Simulation summary

We ran r²SCAN+rVV10 on PaOSeCl (space group R3m) and found that its energy per unit area required to peel a layer from the bulk is 16.5 meV/Å², its E_exfoliation is 53 meV per atom and its vacuum level difference between the two sides of the monolayer is 0.08 eV.
We ran r²SCAN with HSE06 band edges on nitrogen replacing sulfur (NS) in SrMg2S3 (space group P-3m1) (Wyckoff position 2d (1/3, 2/3, 0.8)) and found that its E(3+/2+) - E_VBM is 0.24 eV, its E_CBM - E(3+/2+) is 3.29 eV, its E(0/-) - E_VBM is 1.04 eV and its E_CBM - E(0/-) is 2.50 eV.
We ran r²SCAN on the (100) face of Ho2ZnS4 (space group Pnma) (terminated by Ho over 2 S) and found that its surface energy per unit area is 0.83 J m⁻².
We ran HSE on the (331) surface of Cs2TaCl6 (space group Fm-3m) (ending in 2 Cl over CsCl, from the bulk band edges) and found that its ionization potential (IP) is 4.94 eV.